Simulation summary

monoclinic Ge2 In3 N8 Y1 Zn2 (C2) was studied in HSE06 (remark: doubtful: it includes the strain energy of another functional's geometry), where its ΔH_mix relative to ZnY2GeN4 (I-42m) and ZnIn2GeN4 (I-42m) equals -6.13 meV per atom.
TiRuIrAl (F-43m) was studied in r²SCAN, where its cell parameter a equals 6.061 Å, its density equals 10.98 g/cm3, its average distance from each atom to its closest neighbor equals 2.624 Å and its shortest interatomic distance equals 2.624 Å.
rhombohedral Mg1 N2 Ti1 (R-3m) was studied in r²SCAN, where its cell parameter a equals 3.010 Å, its unit cell dimension c equals 14.94 Å, its density equals 4.257 g/cm3, its average distance from each atom to its closest neighbor equals 2.110 Å and its shortest interatomic distance equals 2.080 Å.
A 2D sheet of tetragonal Bi1 Ti1 (P4/nmm) (1 layer) was studied in SCAN+rVV10, where its cleavage energy E_cl equals 0.46 J/m².
A Ti-on-Y substitution (TiY) (17-fold site) in monoclinic Ag3 Ga8 Y3 (C2/m) (1 in 6) was studied in r²SCAN (remark: doubtful), where its near-Fermi-level density of states (DOS, window half-width ≈ 0.4 eV) equals 0.309 states/eV per atom, its degree of spin polarisation around E_F equals 17.02 %, its total magnetization of the cell equals 1.425 μB and its largest on-site spin moment equals 1.299 μB.
tetragonal ruthenium monoboride (I41md) was studied in r²SCAN, where its cell parameter a equals 2.838 Å, its unit cell dimension c equals 10.08 Å, its density equals 9.152 g/cm3, its average distance from each atom to its closest neighbor equals 2.170 Å and its shortest interatomic distance equals 2.170 Å.
A Co-on-Pd substitution (CoPd) in cubic Pb1 Pd1 Th1 (F-43m) (1 in 8) was studied in r²SCAN, where its cell parameter a equals 6.810 Å, its average distance from the impurity site to the 8 nearest atoms equals 2.878 Å and its change in average atomic volume equals -1.267 %.
Within r²SCAN+D3(BJ)-ATM, a (10-10)-oriented trigonal Al2 Cu1 Ru3 surface (P-3m1) (3.6 Å film) is found to have a near-Fermi-level density of states (DOS, window half-width ≈ 0.2 eV) of 1.182 states/eV per atom.